DFT results

bare TiN(100) surface, F atom (bonded to B, and to Ti of the surface; one of 2 alike) of intact adsorbed BF3, adsorbate coverage of 0.86 per nm² / RPBE ΔSCF on r²SCAN+rVV10 geometries (remark: its lab check passed, but had no case like this) / fluorine 1s electron binding energy below the Fermi level after calibration against a single experimental peak 686.81 eV
clean Si(100)-p(2×2) with buckled dimers, F atom (bonded to Si, and to Si of the surface) of intact adsorbed SiMe3F, adsorbate coverage of 0.85 per nm² / PBEsol ΔSCF on r²SCAN+rVV10 geometries (remark: its lab check passed, but had no case like this; at best metastable, as a reacted form is lower) / BE(F 1s) relative to E_vac of the surface prior to adsorption (single-line experimental calibration) 692.33 eV
bare RuAl(110), F atom (bonded to Mo, and to Ru of the surface) of intact adsorbed MoF6, coverage 1.00 per nm² / r²SCAN ΔSCF on r²SCAN+rVV10 geometries (remark: its lab check passed, but had no case like this; partly dissociated, with a bond stretched by over 18%; at best metastable, as a reacted form is lower) / fluorine 1s electron binding energy below the Fermi level after calibration against a single experimental peak 684.29 eV
clean Ir(111) surface, F atom (bonded to Mo, and to Ir of the surface; one of 3 alike) of intact adsorbed MoF6, adsorbate coverage of 0.98 per nm² / PBEsol ΔSCF on r²SCAN+rVV10 geometries (remark: its lab check passed, but had no case like this; partly dissociated, with a bond stretched by over 18%) / fluorine 1s electron binding energy below the Fermi level after calibration against a single experimental peak 683.13 eV
distorted form of the adsorbate-free c-TaN(100) surface, F atom (bonded to Ta of the surface; one of 2 alike) of reacted CF4 (split into CF2 (on Ta) and 2 × F (on Ta)), adsorbate coverage of 0.65 per nm² / PBEsol ΔSCF on r²SCAN+rVV10 geometries (remark: its lab check passed, but had no case like this; the thin slab distorts; the surface is metastable, as it has a lower form; the slab is probably too thin, so it may be 0.4 eV off; other products may be lower) / fluorine 1s electron binding energy below the Fermi level after calibration against a single experimental peak 684.27 eV
amorphous Al₂O₃ bearing 7.2 OH groups per square nanometer, F atom (in CHF2; bonded to C; one of 2 alike) of reacted CF2 (turned into CH2F2O (with H2O from the slab, with no bond to the surface)), adsorbate coverage of 0.90 per nm² / r²SCAN ΔSCF on r²SCAN+rVV10 geometries (remark: its lab check passed, but had no case like this; one small patch, and a learned potential made the glass; the surface is metastable, as it has a lower form; other products may be lower) / BE(F 1s) relative to E_vac of the surface prior to adsorption (single-line experimental calibration) 693.46 eV
low-cristobalite SiO₂ (101) facet terminated by single silanols at 4.9/nm², F atom (bonded to B; F-B 1.37 Å; one of 2 alike) of intact adsorbed BF3, adsorbate coverage of 0.61 per nm² / r²SCAN ΔSCF on r²SCAN+rVV10 geometries (remark: its lab check passed, but had no case like this) / BE(F 1s) relative to E_vac of the surface prior to adsorption (single-line experimental calibration) 692.33 eV
hydroxylated (1̄11) surface of monoclinic HfO₂ with 2.3 terminal and 2.3 bridging OH groups per nm², F atom (bonded to C, and to Hf of the surface) of intact adsorbed hexafluorobutadiene, adsorbate coverage of 0.76 per nm² / HSE06 ΔSCF on r²SCAN+rVV10 geometries (remark: its lab check passed, but had no case like this; a bond of the surface opens) / BE(F 1s) relative to E_vac of the surface prior to adsorption (single-line experimental calibration) 693.55 eV
amorphous InGaZnO₄ bearing 6.9 OH groups per square nanometer, F atom (bonded to In of the surface; F-surface In 2.09 Å) of reacted ClF3 (split into ClF2O (with O from the slab, on In) and F (on In)), adsorbate coverage of 0.86 per nm² / PBEsol ΔSCF on r²SCAN+rVV10 geometries (remark: its lab check passed, but had no case like this; one small patch, and a learned potential made the glass; the surface is metastable, as it has a lower form; other products may be lower) / BE(F 1s) relative to E_vac of the surface prior to adsorption (single-line experimental calibration) 687.77 eV
AlN(0001) with 75% NH₂ and 25% NH₃ on the top-layer Al sites, F atom (bonded to Al of the surface; accepting 2 H bonds from N) of reacted HF (split into F (on Al) and H (on N)), adsorbate coverage of 1.00 per nm² / r²SCAN ΔSCF on r²SCAN+rVV10 geometries (remark: its lab check passed, but had no case like this; the slab has an unscreened polarization field; the slab's own field lowers the top's lines by roughly 0.55 eV against the substrate's; other products may be lower) / BE(F 1s) relative to E_vac of the surface prior to adsorption (single-line experimental calibration) 688.94 eV
bare Rh(111), F atom (bonded to Ti, and to Rh of the surface; one of 3 alike) of intact adsorbed TiF4, coverage 1.01 per nm² / RPBE ΔSCF on r²SCAN+rVV10 geometries (remark: its lab check passed, but had no case like this) / fluorine 1s electron binding energy below the Fermi level after calibration against a single experimental peak 683.41 eV
SiO₂ on (001)-oriented Si, added F atom (bonded to 1 Si at 1.61 Å; 0.7 Å into the amorphous SiO2 from the interface) at a Si dangling bond (backed by three Si) with added F (charge 0; at the interface) in a stack / r²SCAN ΔSCF on HSE06 geometries (remark: atoms' shifts narrowly missed their lab check; one small model of the interface) / XPS binding energy of F 1s from the silicon valence-band edge, calibrated to a single measured peak 685.31 eV